DFT results

Formula & Symmetry & Case & Functional & Remark & Result \\
\hline
BaMg$_{6}$Ag$_{2}$ & P4/mmm & neutral Ag monovacancy ($\mathrm{V_{Ag}}$), 36 atoms per supercell & r2SCAN meta-GGA & - & mean radial displacement of the defect's first coordination shell (positive outward) 0.047 angstrom; largest displacement of a host atom 0.234 angstrom \\
Pb$_{3}$CdSeTe$_{3}$(010) surface & Cm & 4.4 Å thick layer & HSE06 hybrid DFT & - & mean nearest-neighbour (NN) spacing 2.819 angstrom; height difference between the highest and lowest nuclei in the film 3.142 angstrom; separation of the closest pair of atoms 2.663 angstrom \\
Ca$_{2}$MnN$_{3}$(001) surface & P$\bar{1}$ & 5.8 Å thick layer & DFT (PBEsol) & - & mean nearest-neighbour (NN) spacing 1.919 angstrom; height difference between the highest and lowest nuclei in the film 4.726 angstrom; separation of the closest pair of atoms 1.642 angstrom \\
Tl$_{2}$MnBr$_{4}$Cl$_{2}$ & I4/mmm & - & evGW@r2SCAN & - & computed bandgap energy 2.48 eV \\
Y$_{3}$GaSe$_{6}$ & Cmc2$_{1}$ & - & HSE06 hybrid DFT & - & mean atomic volume 26.0 Å^3/atom \\
Ta$_{2}$Se$_{3}$(110) surface & P2$_{1}$/m & 11.9 Å thick layer & HSE06 hybrid DFT & doubtful: this k-mesh is coarse for a metal & valence band maximum below the vacuum level 3.54 eV \\
In4Al4P7As & Pm & Ga substituting for In (site 3 of 4), 1 in 8 & DFT-LDA & doubtful: it includes the strain energy of another functional's geometry & energy of substitution -0.36 eV \\
BaMgAuZn & R3m & (11-20) surface, 4.7 Å film & HSE06 hybrid DFT & - & work function Φ 2.52 eV \\